Calculated properties

| compound | symmetry | theory | remark | result |
|---|---|---|---|---|
| Al4MgS7 | Pmn21, no. 31 | DFT-r2SCAN | signs depend on the cell's orientation | piezoelectric constant e15 0.37 C m⁻²; piezoelectric constant e24 0.11 C m⁻²; piezoelectric constant e31 0.27 C m⁻²; piezoelectric constant e32 0.26 C m⁻²; piezoelectric constant e33 -0.04 C m⁻² |
| GaAgGeS4 | I-4, no. 82 | DFT-r2SCAN | signs depend on the cell's orientation | piezoelectric constant e14 -0.15 C m⁻²; piezoelectric constant e15 -0.12 C m⁻²; piezoelectric constant e31 0.01 C m⁻²; piezoelectric constant e36 -0.19 C m⁻² |
| YLaO2Te | I4mm, no. 107 | DFT-r2SCAN | signs depend on the cell's orientation | piezoelectric constant e15 0.92 C m⁻²; piezoelectric constant e31 0.30 C m⁻²; piezoelectric constant e33 -0.02 C m⁻² |
| AgBS2 | P21 | DFT-r2SCAN | signs depend on the cell's orientation | piezoelectric constant e14 -0.09 C m⁻²; piezoelectric constant e16 -0.25 C m⁻²; piezoelectric constant e21 -0.33 C m⁻²; piezoelectric constant e22 -0.11 C m⁻²; piezoelectric constant e23 -0.26 C m⁻²; piezoelectric constant e25 0.04 C m⁻² |
| Al5AgS8 | F-43m, no. 216 | DFT-r2SCAN | signs depend on the cell's orientation | piezoelectric constant e14 -0.20 C m⁻² |
| MgSr2Sb2 | Cmc21, no. 36 | r2SCAN+rVV10 and r2SCAN | signs depend on the cell's orientation | piezoelectric constant e15 -0.01 C m⁻²; piezoelectric constant e24 -0.21 C m⁻²; piezoelectric constant e31 0.06 C m⁻²; piezoelectric constant e32 -0.40 C m⁻²; piezoelectric constant e33 0.56 C m⁻² |
| Mo3Y2O12 | Pba2, no. 32 | DFT-r2SCAN | signs depend on the cell's orientation | piezoelectric constant e15 -0.16 C m⁻²; piezoelectric constant e24 0.17 C m⁻²; piezoelectric constant e31 -0.09 C m⁻²; piezoelectric constant e32 -0.02 C m⁻²; piezoelectric constant e33 -0.05 C m⁻² |
| ZnSrBaP2 | Cmc21, no. 36 | r2SCAN+rVV10 and r2SCAN | signs depend on the cell's orientation | piezoelectric constant e15 0.14 C m⁻²; piezoelectric constant e24 0.47 C m⁻²; piezoelectric constant e31 0.11 C m⁻²; piezoelectric constant e32 0.81 C m⁻²; piezoelectric constant e33 -1.37 C m⁻² |
| Be2PN3 | Cmc21, no. 36 | DFT-r2SCAN | signs depend on the cell's orientation | piezoelectric constant e15 0.12 C m⁻²; piezoelectric constant e24 0.20 C m⁻²; piezoelectric constant e31 0.08 C m⁻²; piezoelectric constant e32 0.01 C m⁻²; piezoelectric constant e33 -0.04 C m⁻² |
| Co2VO7P | Cm, no. 8 | r2SCAN+U and HSE06 | signs depend on the cell's orientation | piezoelectric constant e31 -0.36 C m⁻²; piezoelectric constant e32 0.18 C m⁻²; piezoelectric constant e33 0.20 C m⁻²; piezoelectric constant e35 0.26 C m⁻² |
| K3LaAs2O8 | P21, no. 4 | DFT-r2SCAN | signs depend on the cell's orientation | piezoelectric constant e34 0.06 C m⁻²; piezoelectric constant e36 0.00 C m⁻² |
| Ge8Te7Se | R3m | r2SCAN+rVV10 and r2SCAN | signs depend on the cell's orientation | piezoelectric constant e15 -2.53 C m⁻²; piezoelectric constant e22 0.83 C m⁻²; piezoelectric constant e31 0.23 C m⁻²; piezoelectric constant e33 -1.79 C m⁻² |
| GaFeMn2O6 | P1, no. 1 | r2SCAN+U and HSE06 | signs depend on the cell's orientation | piezoelectric constant e31 -0.76 C m⁻²; piezoelectric constant e32 -0.58 C m⁻²; piezoelectric constant e33 -0.35 C m⁻²; piezoelectric constant e34 0.45 C m⁻²; piezoelectric constant e35 -0.06 C m⁻²; piezoelectric constant e36 0.05 C m⁻² |
| Zr2RuPtBi2 | I-42d | DFT-r2SCAN | signs depend on the cell's orientation | piezoelectric constant e14 0.59 C m⁻²; piezoelectric constant e36 0.82 C m⁻² |
| In2Cu2SiS6 | Cc, no. 9 | DFT-r2SCAN | signs depend on the cell's orientation | piezoelectric constant e31 0.05 C m⁻²; piezoelectric constant e32 0.15 C m⁻²; piezoelectric constant e33 -0.44 C m⁻²; piezoelectric constant e35 -0.07 C m⁻² |
| Ga2MgSiN4 | I-42m, no. 121 | DFT-r2SCAN | signs depend on the cell's orientation | piezoelectric constant e14 -0.45 C m⁻²; piezoelectric constant e36 -0.73 C m⁻² |
| NiCO4 | P21, no. 4 | r2SCAN+U and HSE06 | signs depend on the cell's orientation | piezoelectric constant e14 0.00 C m⁻²; piezoelectric constant e16 -0.06 C m⁻²; piezoelectric constant e21 -0.13 C m⁻²; piezoelectric constant e22 -0.03 C m⁻²; piezoelectric constant e23 -0.21 C m⁻²; piezoelectric constant e25 0.02 C m⁻² |
| Sr3FeMoO7 | I4mm | r2SCAN+U and PBEsol+U | signs depend on the cell's orientation | piezoelectric constant e15 2.22 C m⁻²; piezoelectric constant e31 0.00 C m⁻²; piezoelectric constant e33 -1.29 C m⁻² |
| AlBiTeCl4 | I-4, no. 82 | r2SCAN+rVV10 and r2SCAN | signs depend on the cell's orientation | piezoelectric constant e14 -0.01 C m⁻²; piezoelectric constant e15 0.00 C m⁻²; piezoelectric constant e31 0.07 C m⁻²; piezoelectric constant e36 0.07 C m⁻² |
| Sr9As4S15 | R3m | r2SCAN+rVV10 and r2SCAN | signs depend on the cell's orientation | piezoelectric constant e15 -0.11 C m⁻²; piezoelectric constant e22 -0.08 C m⁻²; piezoelectric constant e31 -0.05 C m⁻²; piezoelectric constant e33 0.43 C m⁻² |
| MgCu2GeSe4 | I-42m, no. 121 | DFT-r2SCAN | signs depend on the cell's orientation | piezoelectric constant e14 -0.07 C m⁻²; piezoelectric constant e36 -0.07 C m⁻² |
| MgSb2F12 | C2, no. 5 | r2SCAN+rVV10 and r2SCAN | signs depend on the cell's orientation | piezoelectric constant e34 -0.01 C m⁻²; piezoelectric constant e36 0.01 C m⁻² |
| PdAgF6 | Cc, no. 9 | r2SCAN and HSE06 | signs depend on the cell's orientation | piezoelectric constant e31 0.01 C m⁻²; piezoelectric constant e32 0.01 C m⁻²; piezoelectric constant e33 0.01 C m⁻²; piezoelectric constant e35 -0.06 C m⁻² |
| Ta3WP6O24 | R3, no. 146 | r2SCAN+U and HSE06 | signs depend on the cell's orientation | piezoelectric constant e11 0.00 C m⁻²; piezoelectric constant e14 0.06 C m⁻²; piezoelectric constant e15 -0.06 C m⁻²; piezoelectric constant e22 -0.08 C m⁻²; piezoelectric constant e31 -0.11 C m⁻²; piezoelectric constant e33 -0.01 C m⁻² |